When an As2Mg5Si(0001) slab (space group R-3m) is calculated with r2SCAN, the IP is 3.60 eV.

We ran r2SCAN on the (100) surface plane of marshite (CuI) and found that its IP is 5.21 eV. In experiments on CuI (F-43m), the ionisation energy is 5.2 eV.

When an O20Sb12Si(110) slab (space group I-4) is calculated with r2SCAN, the IP is 5.45 eV.

When a HfO4Sn2(100) slab (space group P42/mbc) is calculated with r2SCAN, the IP is 4.74 eV.

We ran r2SCAN+rVV10 on an As4Cd(101) slab (space group P41212) and found that its IP is 4.88 eV.

We ran r2SCAN on an AlBGe3O12SiTl2(100) slab (space group I-4) and found that its IP is 6.32 eV.

When the (10-10) surface of FeAl3N4 (space group P63mc) is calculated with r2SCAN, the IP is 4.97 eV.

When an Al4InN5(100) slab (space group P21) is calculated with r2SCAN+rVV10, the IP is 5.45 eV.

We ran r2SCAN on a CdMg5S6(10-1) slab (space group C2/m) and found that its IP is 5.50 eV.

We ran r2SCAN on a Ge4MoO11(100) slab (space group P-1) and found that its IP is 7.98 eV.

When a BiNaSe2(10-14) slab (space group R-3m) is calculated with r2SCAN, the IP is 5.04 eV.

We ran r2SCAN on a HLuO(110) slab (space group F-43m) and found that its IP is 5.13 eV.

We ran r2SCAN on the (110) surface of HfSnGeO6 (space group P42nm) and found that its IP is 7.87 eV.

We ran r2SCAN on a HfO4Ti(010) slab (space group C2/c) and found that its IP is 8.29 eV.

When an As2SrTh(10-14) slab (space group R-3m) is calculated with r2SCAN+rVV10, the IP is 4.05 eV.

We ran r2SCAN on a K2O6TeW(110) slab (space group P213) and found that its IP is 5.52 eV.

When the (100) surface of ZnSc2S4 (space group Fd-3m) is calculated with r2SCAN, the IP is 6.17 eV.

We ran r2SCAN on an ilmenite-type LiNbO3(0001) slab (space group R-3) and found that its IP is 7.01 eV.

We ran r2SCAN+rVV10 on the (100) surface of AgSi2As3 (space group Cmc21) and found that its IP is 5.21 eV.

When the (10-1) surface of HfTe2O6 (space group C2/m) is calculated with r2SCAN, the IP is 5.36 eV.

We ran r2SCAN on the (0001) surface of SrMg2N2 (space group P63/mmc) and found that its IP is 3.47 eV.

When the (101) surface of BiOF2 (space group P-1) is calculated with r2SCAN+rVV10, the IP is 7.78 eV.

When the (001) surface of Ba2LaAs2Cl (space group Pmmn) is calculated with r2SCAN, the IP is 1.95 eV.

When the (110) surface of TbTeF (space group P213) is calculated with r2SCAN (remark: 4f levels left out), the IP is 5.80 eV.

When a NaOSbSr2(101) slab (space group P4/mmm) is calculated with r2SCAN+rVV10, the IP is 2.50 eV.

When a BF6P(100) slab (space group P212121) is calculated with r2SCAN+rVV10, the IP is 8.26 eV.

We ran r2SCAN on a GaGeLaO5(021) slab (space group Pbam) and found that its IP is 7.04 eV.

When a Be4MgSe5(120) slab (space group I-4) is calculated with r2SCAN+rVV10, the IP is 6.26 eV.

When the (102) surface of Mg2HgZnSe4 (space group I-42m) is calculated with r2SCAN+rVV10, the IP is 6.14 eV.

When the (100) surface of GaSb (space group Pbam) is calculated with r2SCAN+rVV10, the IP is 4.71 eV. When GaSb (F-43m) is measured, the ionisation energy is 4.8 eV (photoemission threshold).

We ran r2SCAN+rVV10 on a CN2Zn(110) slab (space group I-42d) and found that its IP is 6.29 eV.

When a BaIn2Te2(01-15) slab (space group R-3m) is calculated with r2SCAN+rVV10, the IP is 3.51 eV.